Calculated properties

indium monophosphide, gallium substitutional on phosphorus, charge +3, spin 1/2, about Cs symmetry, nucleus: In with 4 P at 2.53 to 2.63 Å, 3.66 Å from the atom with the most spin, mean of 2 alike; r²SCAN on HSE06 geometries (remark: this charge is never the stable one); net spin on the atom (in its Voronoi cell): 0.003 electrons
elemental silicon, defect pair of substitutional sulfur and interstitial nickel, charge +1, spin 1/2, about C1 symmetry, nucleus: Si with 1 Ni at 2.28 Å and 3 Si at 2.31 to 2.34 Å, 2.28 Å from the atom with the most spin; DD-PBE0 on HSE06 geometries; net spin on the atom (in its Voronoi cell): 0.147 electrons
zircon (ZrSiO4), defect pair of a fluorine substitutional on oxygen and a phosphorus substitutional on silicon, charge -1, spin 1/2, about C1 symmetry, nucleus: F with 2 Zr at 2.10 to 2.18 Å, 3 O at 2.32 to 2.40 Å and 1 P at 2.40 Å, part of the defect, 2.18 Å from the atom with the most spin; r²SCAN on HSE06 geometries (remark: this charge is never the stable one); net spin on the atom (in its Voronoi cell): 0.055 electrons
rutile tin(IV) oxide (P42/mnm, No. 136), cadmium substitutional on tin, charge 0, spin 1, about D2h symmetry, nucleus: Sn with 6 O at 2.04 to 2.07 Å, 2.04 Å from the atom with the most spin, mean of 2 alike; r²SCAN on HSE06 geometries; net spin on the atom (in its Voronoi cell): -0.004 electrons
monoclinic hafnium(IV) oxide, defect pair of an aluminum substitutional on hafnium and an indium substitutional on hafnium, charge -1, spin 1/2, about C1 symmetry, nucleus: Hf with 7 O at 2.03 to 2.28 Å, 3.68 Å from the atom with the most spin; DD-PBE0 on HSE06 geometries (remark: this charge is never the stable one); net spin on the atom (in its Voronoi cell): 0.001 electrons
4H-carborundum, defect pair of a sulfur substitutional on carbon and a vacant silicon site, 4H polytype, charge -1, spin 1/2, on the hexagonal site of C and the quasi-cubic site of Si, about C1 symmetry, nucleus: Si with 4 C at 1.84 to 1.89 Å, 1.84 Å from the atom with the most spin; DD-PBE0 on HSE06 geometries; net spin on the atom (in its Voronoi cell): 0.009 electrons
cubic Y2O3 (Ia-3), Sn on Y's site, charge 0, spin 1/2, on the Y site with 6 O at a mean 2.28 Å, about S6 symmetry, nucleus: Sn with 6 O at 2.27 to 2.28 Å, part of the defect and with the most spin; r²SCAN on HSE06 geometries (remark: this charge is never the stable one); net spin on the atom (in its Voronoi cell): 0.331 electrons
ordered Hf0.5Zr0.5O2 (Pc, No. 7), defect pair of a fluorine substitutional on oxygen and an yttrium substitutional on hafnium, polar orthorhombic phase, Hf and Zr in alternate (001) planes, charge -1, spin 1/2, on the O site with 1 Hf and 2 Zr at a mean 2.11 Å, about C1 symmetry, nucleus: Y with 7 O at 2.15 to 3.00 Å and 1 F at 2.32 Å, part of the defect, 3.9 Å from the atom with the most spin; PBEsol on HSE06 geometries (remark: this charge is never the stable one); net spin on the atom (in its Voronoi cell): 0.002 electrons
β-trisilicon tetranitride, defect pair of a carbon substitutional on silicon and a germanium substitutional on silicon, charge -1, spin 1/2, about C1 symmetry, nucleus: Si with 4 N at 1.72 to 1.75 Å, 2.75 Å from the atom with the most spin; DD-PBE0 on HSE06 geometries; net spin on the atom (in its Voronoi cell): 0.012 electrons
monoclinic zirconium(IV) oxide (P21/c, No. 14), iridium substitutional on zirconium, charge -2, spin 1/2, about C1 symmetry, nucleus: Zr with 7 O at 2.05 to 2.34 Å, 3.63 Å from the atom with the most spin; DD-PBE0 on HSE06 geometries (remark: this charge is never the stable one); net spin on the atom (in its Voronoi cell): 0.008 electrons
HfSiO4 (I41/amd), P on Si's site next to Ti on Hf's site, charge -2, spin 1/2, about C1 symmetry, nucleus: P with 3 O at 1.56 to 1.59 Å and 1 Si at 2.30 Å, part of the defect, 2.95 Å from the atom with the most spin; PBEsol on HSE06 geometries; net spin on the atom (in its Voronoi cell): 0.001 electrons
rutile titanium(IV) oxide (P42/mnm, No. 136), manganese substitutional on titanium, charge +1, spin 2, about C1 symmetry, nucleus: Mn with 6 O at 1.86 to 1.96 Å, part of the defect and with the most spin; DD-PBE0 on HSE06 geometries (remark: a lower, rearranged state exists); net spin on the atom (in its Voronoi cell): 2.760 electrons
zinc-blende SiGe (F-43m), Mn on Si's site, an ordered alloy, charge -1, spin 2, about Cs symmetry, nucleus: Mn with 4 Ge at 2.46 to 2.52 Å, part of the defect and with the most spin; r²SCAN on HSE06 geometries (remark: may be spin-contaminated); net spin on the atom (in its Voronoi cell): 4.243 electrons
wurtzite AlN (P63mc), vanadium (V, which isn't a vacancy) on Al's site, charge 0, spin 1, about C3v symmetry, nucleus: V with 4 N at 1.96 to 2.01 Å, part of the defect and with the most spin; PBEsol on HSE06 geometries; net spin on the atom (in its Voronoi cell): 1.766 electrons
hexagonal lanthanum sesquioxide (P-3m1, No. 164), defect pair of a fluorine substitutional on oxygen and a germanium substitutional on lanthanum, charge -1, spin 1/2, on the O site with 4 La at a mean 2.39 Å, about C1 symmetry, nucleus: Ge with 2 O at 1.93 to 1.99 Å and 1 La at 3.24 Å, part of the defect and with the most spin; HSE06 (remark: this charge is never the stable one); net spin on the atom (in its Voronoi cell): 0.497 electrons; net s spin on the atom (in its PAW sphere): -0.002 electrons; net p spin on the atom (in its PAW sphere): 0.232 electrons; net d spin on the atom (in its PAW sphere): 0.003 electrons
rutile germanium(IV) oxide, defect pair of a fluorine substitutional on oxygen and a vacant oxygen site, charge 0, spin 1/2, about C2v symmetry, nucleus: F with 1 Ge at 1.82 Å, part of the defect, 2.18 Å from the atom with the most spin; HSE06; net spin on the atom (in its Voronoi cell): 0.031 electrons; net p spin on the atom (in its PAW sphere): 0.023 electrons
low quartz (silicon(IV) oxide), defect pair of a hafnium substitutional on silicon and a zirconium substitutional on silicon, charge +1, spin 1/2, about C1 symmetry, nucleus: Si with 4 O at 1.60 to 1.62 Å, 3.28 Å from the atom with the most spin; DD-PBE0 on HSE06 geometries; net spin on the atom (in its Voronoi cell): 0.000 electrons
zinc-blende GaP (F-43m), Cd on Ga's site next to Cd on Ga's site, charge -1, spin 1/2, about C2v symmetry, nucleus: P with 4 Ga at 2.35 to 2.36 Å, 6.61 Å from the atom with the most spin, mean of 4 alike; DD-PBE0 on HSE06 geometries; net spin on the atom (in its Voronoi cell): 0.014 electrons
zinc-blende GaAs (F-43m), Mn on Ga's site, charge -1, spin 5/2, about Td symmetry, nucleus: Ga with 4 As at 2.45 to 2.46 Å, 6.93 Å from the atom with the most spin, mean of 12 alike; HSE06; net spin on the atom (in its Voronoi cell): 0.000 electrons
germanium, substitutional tungsten, at the measured lattice, charge 0, spin 1, about Td symmetry, nucleus: Ge with 3 Ge at 2.45 Å and 1 W at 2.48 Å, 2.48 Å from the atom with the most spin, mean of 4 alike; PBEsol on HSE06 geometries; net spin on the atom (in its Voronoi cell): 0.028 electrons
sinoite (disilicon dinitride oxide), defect pair of an aluminum substitutional on silicon and a boron substitutional on silicon, charge -1, spin 1/2, about C1 symmetry, nucleus: Al with 1 O at 1.71 Å and 3 N at 1.80 to 1.90 Å, part of the defect, 1.9 Å from the atom with the most spin; DD-PBE0 on HSE06 geometries; net spin on the atom (in its Voronoi cell): 0.001 electrons
zinc monoxide, defect pair of a copper substitutional on zinc and a tin substitutional on zinc, charge +2, spin 1/2, about C1 symmetry, nucleus: Sn with 4 O at 1.95 to 1.96 Å, part of the defect, 3.49 Å from the atom with the most spin; r²SCAN on HSE06 geometries; net spin on the atom (in its Voronoi cell): -0.001 electrons
gallium mononitride, defect pair of an aluminum substitutional on gallium and an iron substitutional on gallium, charge 0, spin 5/2, about C1 symmetry, nucleus: Ga with 4 N at 1.94 to 1.95 Å, 3.2 Å from the atom with the most spin, mean of 2 alike; PBEsol on HSE06 geometries; net spin on the atom (in its Voronoi cell): 0.014 electrons